Computed values

compound  system  method  remark  result
a shorted capacitor of tetragonal (P42/nmc) Hf0.5Zr0.5O2 (100) between RuAl(110) electrodes  8 cation planes thick, ordered alloy, clamped to the polar phase's lattice, pseudocubic indices, fourfold axis in the plane along the polar phase's long axis, CsCl-type RuAl strained to fit the film, abrupt single-domain model  PBEsol with a finer k-mesh on r²SCAN+rVV10 geometries  the same calculation in HSE06 missed its lab check  electron barrier height averaged over both interfaces 1.08 eV; hole barrier height averaged over both interfaces 3.18 eV
ferroelectric t-PbTiO3(001) (P4mm) between (001)-oriented rhodium plates with no voltage across them  16 cation planes, TiO2/PbO terminated (bottom/top), fcc Rh electrodes strained to the film, abrupt monodomain model, P pointing away from the top interface  PBEsol on r²SCAN+rVV10 geometries  the same calculation in HSE06 missed its lab check; carriers spilled into the film in r2SCAN+rVV10, so barriers and fields reflect a pinned band edge, not the interface  conduction-band offset from the electrode Fermi level (P away from the interface) 0.76 eV; electron Schottky barrier height with polarization pointing toward the interface -0.39 eV; φ_Bp at the interface where P points from the electrode into the film 0.86 eV; p-type Schottky barrier with polarisation pointing towards the interface 2.02 eV
Ag(001) top electrode / P4mm PbTiO3(001) / SrO-terminated SrRuO3(001) bottom electrode stack under short-circuit conditions  17-cation-plane film with TiO2 terminations, cubic-perovskite SrRuO3 and fcc Ag matched to the film in-plane lattice, sharp interfaces, single domain, P pointing toward the bottom interface  r²SCAN+rVV10  the same calculation in HSE06 missed its lab check; the top electrode is strained by up to 5.0%; sensitive to the k-mesh; carriers spilled into the film in r2SCAN+rVV10, so barriers and fields reflect a pinned band edge, not the interface  conduction-band offset from the electrode Fermi level (P away from the interface) 0.89 eV; electron Schottky barrier height with polarization pointing toward the interface -0.38 eV; φ_Bp at the interface where P points from the electrode into the film 1.09 eV; p-type Schottky barrier with polarisation pointing towards the interface 2.36 eV
wurtzite AlN(0001) film sandwiched between Ti-terminated TiN(111) electrodes under short-circuit conditions  8 cation planes thick, rock-salt TiN strained to fit the film, abrupt single-domain model, with 1/3 N added for each outermost cation at its top interface, polarized toward the top interface  RPBE on r²SCAN+rVV10 geometries  the same calculation in HSE06 missed its lab check  conduction-band offset from the electrode Fermi level (P away from the interface) 1.84 eV; electron Schottky barrier height with polarization pointing toward the interface 2.68 eV; φ_Bp at the interface where P points from the electrode into the film 2.52 eV; p-type Schottky barrier with polarisation pointing towards the interface 1.69 eV
wurtzite Zn0.67Mg0.33O(0001) film sandwiched between N-terminated HfN(111) electrodes under short-circuit conditions  single-domain film of 8 cation layers, zigzag-chain ordering of the minority cation, abrupt interfaces, rocksalt HfN coherently strained to the film  PBEsol on r²SCAN+rVV10 geometries  the same calculation in HSE06 missed its lab check; an electrode reconstructed; a band edge is near the Fermi level in r2SCAN+rVV10, so carriers may spill into the film  conduction-band offset from the electrode Fermi level (P away from the interface) 0.45 eV; electron Schottky barrier height with polarization pointing toward the interface -0.15 eV; φ_Bp at the interface where P points from the electrode into the film 1.19 eV; p-type Schottky barrier with polarisation pointing towards the interface 1.79 eV
short-circuited Ru(0001)/ZrO2(111)/Ru(0001) capacitor with a polar Pca2_1 film  6 cation planes thick, hcp Ru strained to fit the film, abrupt single-domain model, polarization counted from cubic fluorite, with 1/2 O added and 1/2 H added for each outermost cation at its top interface, polarized toward the top interface  r²SCAN+rVV10  the same calculation in HSE06 missed its lab check  conduction-band offset from the electrode Fermi level (P away from the interface) 1.70 eV; electron Schottky barrier height with polarization pointing toward the interface 2.31 eV; φ_Bp at the interface where P points from the electrode into the film 2.70 eV; p-type Schottky barrier with polarisation pointing towards the interface 2.09 eV
(001)-oriented polar orthorhombic ZrO2 (space group Pca2_1) between short-circuited titanium-terminated TiN(111) electrodes  8 cation planes thick, rock-salt TiN strained to fit the film, abrupt single-domain model, polarization counted from cubic fluorite, with 1/2 O removed and 1/2 F added for each outermost cation at its top interface, polarized away from the top interface  PBEsol with a finer k-mesh on r²SCAN+rVV10 geometries  the same calculation in HSE06 missed its lab check; a band edge is near the Fermi level in r2SCAN+rVV10, so carriers may spill into the film; electrons in the film probably pin an interface's barrier  conduction-band offset from the electrode Fermi level (P away from the interface) 0.63 eV; electron Schottky barrier height with polarization pointing toward the interface 0.25 eV; φ_Bp at the interface where P points from the electrode into the film 3.24 eV; p-type Schottky barrier with polarisation pointing towards the interface 3.62 eV
a shorted capacitor of polar (Pca21) Hf0.5Zr0.5O2 (001) between O-ended RuO2(100) electrodes  8 cation planes thick, ordered alloy, rutile RuO2 strained to fit the film, abrupt single-domain model, polarization counted from cubic fluorite, with 1/2 N added for each outermost cation at its top interface, polarized away from the top interface  r²SCAN+rVV10  the same calculation in HSE06 missed its lab check; sensitive to spin  conduction-band offset from the electrode Fermi level (P away from the interface) 3.40 eV; electron Schottky barrier height with polarization pointing toward the interface 2.06 eV; φ_Bp at the interface where P points from the electrode into the film 1.18 eV; p-type Schottky barrier with polarisation pointing towards the interface 2.52 eV